{"compound": "Ag3CuIn4Te8", "space_group": "P-4, tetragonal", "system": "neutral point defect V(Ag), Wyckoff 1a, (x, y, z) = (0, 0, 0), Ag-rich chemical potentials", "method": "r²SCAN+rVV10", "E_f (unrelaxed) [eV]": 0.70}
{"compound": "B1 hafnium carbide", "system": "neutral point defect V(C), C-rich limit", "method": "r²SCAN", "E_f (unrelaxed) [eV]": 2.13}
{"compound": "orthorhombic lanthanum dititanate", "space_group": "Cmc21, orthorhombic", "system": "neutral point defect V(O), Wyckoff 4a, (x, y, z) = (0, 0.38, 0.81), O-rich chemical potentials", "method": "r²SCAN", "E_f (unrelaxed) [eV]": 6.45, "change in total magnetization [Bohr magnetons]": 1.8}
{"compound": "La6HfO12", "space_group": "R-3, rhombohedral", "system": "neutral point defect V(O), Wyckoff position 18f (0.04, 0.23, 0.4), in the O-rich limit", "method": "r²SCAN", "E_f (unrelaxed) [eV]": 0.94, "change in total magnetization [Bohr magnetons]": -4.3}
{"compound": "FeNb4S8", "space_group": "P63/mmc", "system": "neutral S vacancy, site 4f at 1/3 2/3 0.12, S-rich", "method": "r²SCAN", "E_f (unrelaxed) [eV]": 3.45, "change in total magnetization [Bohr magnetons]": 1.7}
{"compound": "ordered CuGa0.5Al0.5O2", "space_group": "P-3m1, trigonal", "system": "neutral point defect V(Al), Al-rich limit", "method": "r²SCAN", "E_f (unrelaxed) [eV]": 11.19, "change in total magnetization [Bohr magnetons]": 3}
{"compound": "scheelite hafnium germanate", "system": "neutral point defect V(Hf), Hf-rich limit", "method": "r²SCAN", "E_f (unrelaxed) [eV]": 19.95, "change in total magnetization [Bohr magnetons]": 2}
{"compound": "K3BS3", "space_group": "P21/c, monoclinic", "system": "neutral point defect V(K), in the potassium-rich limit, 4e position at fractional coordinates 0.28, 0.68, 0.89", "method": "r²SCAN+rVV10", "E_f (unrelaxed) [eV]": 3.47}